{"compound": "orthorhombic AgScSnSe4", "space_group": "Imma", "method": "r²SCAN+rVV10", "field gradient Vzz (Ag) [×10²¹ V/m²]": -0.74, "field gradient's asymmetry (Ag)": 0.63, "field gradient Vzz (Sc) [×10²¹ V/m²]": 1.22, "field gradient's asymmetry (Sc)": 0.15, "quadrupole coupling size (Sc) [MHz]": 6.50, "highest NQR line (Sc) [MHz]": 1.39}
{"compound": "tetragonal YAuSb2", "space_group": "P4/nmm", "method": "r²SCAN", "field gradient Vzz (Y) [×10²¹ V/m²]": 0.32, "field gradient's asymmetry (Y)": 0.00}
{"compound": "orthorhombic BaAg2SiTe4", "space_group": "I222", "method": "r²SCAN+rVV10", "field gradient Vzz (Si) [×10²¹ V/m²]": 0.66, "field gradient's asymmetry (Si)": 0.49, "field gradient Vzz (Te) [×10²¹ V/m²]": 41.0, "field gradient's asymmetry (Te)": 0.70}
{"compound": "Ruddlesden–Popper Sr3Ti2O7", "space_group": "I4/mmm", "method": "r²SCAN", "field gradient Vzz (Ti) [×10²¹ V/m²]": -0.62, "field gradient's asymmetry (Ti)": 0.00, "quadrupole coupling size (Ti) [MHz]": 3.69, "highest NQR line (Ti) [MHz]": 0.791}
{"compound": "orthorhombic LaPdGaAl2", "space_group": "Imm2", "method": "r²SCAN", "field gradient Vzz (La) [×10²¹ V/m²]": 7.20, "field gradient's asymmetry (La)": 0.10, "quadrupole coupling size (La) [MHz]": 35.8, "highest NQR line (La) [MHz]": 7.67, "field gradient Vzz (Pd) [×10²¹ V/m²]": -2.21, "field gradient's asymmetry (Pd)": 0.52}
{"compound": "hexagonal LaPtAs", "space_group": "P6_3/mmc", "method": "r²SCAN", "field gradient Vzz (As) [×10²¹ V/m²]": -13.1, "field gradient's asymmetry (As)": 0.00, "quadrupole coupling size (As) [MHz]": 98.3, "highest NQR line (As) [MHz]": 49.1}
{"compound": "orthorhombic TaFeGa", "space_group": "Imma", "method": "r²SCAN", "field gradient Vzz (Ta) [×10²¹ V/m²]": 8.51, "field gradient's asymmetry (Ta)": 0.54, "quadrupole coupling size (Ta) [MHz]": 652, "highest NQR line (Ta) [MHz]": 136, "field gradient Vzz (Fe) [×10²¹ V/m²]": -3.14, "field gradient's asymmetry (Fe)": 0.14}
{"compound": "tetragonal Y2MgGa", "space_group": "P4/mmm", "method": "r²SCAN", "field gradient Vzz (Ga) [×10²¹ V/m²]": -3.04, "field gradient's asymmetry (Ga)": 0.00, "quadrupole coupling size (Ga) [MHz]": 12.6, "highest NQR line (Ga) [MHz]": 6.29}